Calculated properties

* VW2Ge3Si3 (I4mm), (110) surface, 6.8 Å film: GGA-PBEsol vacuum work function 4.35 eV
* HfNb2Pd15Si3 (Cmmm): r²SCAN average distance between Hf and its 12 nearest neighbours 2.817 Å
* skutterudite NdRu₄Sb₁₂, palladium substituting for ruthenium (Pd_Ru), dopant: Pd, 25%: GGA-PBEsol electronic DOS in a window of about ±0.4 eV centered on the Fermi energy 0.593 states/eV per atom, spin polarization near EF 59.73 %, net magnetic moment of the simulation cell (spin only) 3.826 μ_B, max. atomic spin moment ms 3.297 μ_B
* (010) AgCu₅ surface (Cmmm), thickness t = 16.4 Å: r2SCAN+SOC (remark: doubtful: it includes the strain energy of another functional's geometry) specific surface energy 1.85 J m⁻²
* LiSc₂NbN₄ (Fmm2): sX-LDA calculated energy gap 1.32 eV
* TiSn₂S₆ (P3̄1m), antimony substituting for tin (Sb_Sn), dopant: Sb, 16.7%: rev-vdW-DF2 electronic DOS in a window of about ±0.4 eV centered on the Fermi energy 0.258 states/eV per atom
* (100) BaSrGe₃ surface (Cmcm), thickness t = 9.7 Å: optB88-vdW electronic DOS in a window of about ±0.2 eV centered on the Fermi energy 0.462 states/eV per atom
* (001) MoCo₈ surface (I4/mmm), thickness t = 3.5 Å: GGA-PBEsol total magnetic moment per atom 1.25 μB/atom
* Ba₈As₄SeS (F4̄3m): GGA-PBEsol electron effective mass 0.39 m_0
* (001) YPd₄Sb₂ surface (P4₂/mnm), thickness t = 8.6 Å: r²SCAN electronic DOS in a window of about ±0.2 eV centered on the Fermi energy 0.617 states/eV per atom
* Y2ScCu3 (P4/mmm), (101) surface, 12.7 Å film: SG4 electronic DOS in a window of about ±0.2 eV centered on the Fermi energy 0.719 states/eV per atom
* (100) SrCuZnGe₂ surface (P4/nmm), thickness t = 6.4 Å: GGA-PBEsol vacuum work function 3.92 eV
* dinickel boride (Fm3̄m): r²SCAN lattice constant a 4.816 Å
* Pb₄Cd₃SnSe₈ (Pm), neutral selenium-site vacancy (V_Se) (site 8 of 8), vs. pure elements, 32 atoms/cell: BLYP (remark: doubtful: it includes the strain energy of another functional's geometry) E_form 2.18 eV
* Ta2Se3 (P21/m), (010) surface, 8.4 Å film: HSE06 (remark: doubtful: it includes the strain energy of another functional's geometry) specific surface energy 0.87 J m⁻²
* mitrofanovite Pt3Te4 (R-3m), N substituting for Te (site 2 of 2), 1 in 16: GGA-PBEsol electronic DOS in a window of about ±0.4 eV centered on the Fermi energy 0.361 states/eV per atom
* MgNiSn₂ (Cmmm): GGA-PBEsol lowest q = 0 optical phonon frequency ν_opt (minus sign if imaginary) 73.17 cm^-1
* Sr₃Mg₂ (P4/mmm), neutral strontium-site vacancy (V_Sr) (site 4 of 4), calculated in a cell of 40 atoms: MS1 electronic DOS in a window of about ±0.4 eV centered on the Fermi energy 0.963 states/eV per atom
* (001) cadmium diarsenide surface (P4₁2₁2), thickness t = 5.1 Å: WC calculated energy gap 1.17 eV; vs measured: bulk CdAs2 (I4122): band gap 1.0 eV (approximate value, crystalline)
* RuAl2 (I4/mmm), Sb substituting for Ru, 1 in 9: r²SCAN mean dopant–neighbour distance over the 14 closest atoms 2.926 Å, relative change in mean atomic volume 4.609 %
* (112̄0) strontium metatantalate surface (P3̄1m), thickness t = 10.6 Å: HSE06 specific surface energy 0.91 J m⁻²
* perovskite CsCaH3 (Pm-3m), neutral Li interstitial, 40-atom cell, from the pure elements: r²SCAN (remark: doubtful) E_form 1.25 eV
* Y4PtAu3 (Pmm2): GAM electronic DOS in a window of about ±0.4 eV centered on the Fermi energy 0.769 states/eV per atom
* Ba2CN2Br2 (C2/m): GGA-PBEsol (remark: without LO-TO splitting) ω_max(Γ) 1987 cm^-1